Computed values

1. C2H6CuISe in P21/c: r2SCAN+rVV10 electrons per atom (filled shells, I 5p) 5.5, band centre from the valence band top (filled shells, I 5p) -2.38 eV
2. KLi3GeO4 in P-1: r2SCAN elastic constant (C11) 113 GPa, elastic constant (C12) 42.1 GPa, elastic constant (C13) 43.0 GPa, elastic constant (C22) 124 GPa, elastic constant (C23) 37.9 GPa, elastic constant (C33) 140 GPa
3. RuPtAs6 in C2/m: r2SCAN formation energy -0.41 eV per atom
4. Li3TlIn2O6 in C2/m: r2SCAN volume 11.2 Å³ per atom
5. La2Rh4ZnAs3 in P-4m2: r2SCAN mean Bader charge (La) 1.59 e, mean Bader charge (Rh) -0.58 e, mean Bader charge (Zn) 0.28 e, mean Bader charge (As) -0.38 e
6. CsZn2AsH2 in Cmcm: r2SCAN electron effective mass 0.55 electron masses
7. Sc2FeCuC in P4/mmm: r2SCAN volume 15.0 Å³ per atom
8. Ce3CdAlS7 in P63: r2SCAN electron mass (along c) 16 m_e